{"formula": "reaction Rh(acac)(cod)* → Rh(cod)* + acac* on Rh(111) precovered with 5.1 O per nm²", "case": "1.57 nm² cell, acac: acetylacetonate, cod: 1,5-cyclooctadiene", "xc": "harmonic transition-state theory on r²SCAN+rVV10//rev-vdW-DF2", "remark": "the same calculation in rev-vdW-DF2 missed its lab check on clean surfaces' barriers; DFT didn't follow the whole path; the slab's lower magnetic state isn't used; may be too fast, as any rise to the separated fragments isn't counted", "log10 of the forward rate constant in s⁻¹ at 200 °C": 10.6, "log10 of the forward rate constant in s⁻¹ at 300 °C": 11.3, "log10 of the forward rate constant in s⁻¹ at 400 °C": 11.8, "decadic logarithm of the reactive sticking coefficient at 300 °C in the absence of blocking by the layer": 0.0}